Simulation summary

Ga$_{5}$AlN$_{6}$ [R3, #146] | PBEsol+D3(BJ) | calculated lowest direct band-gap energy E$_{dir}$ 2.328 eV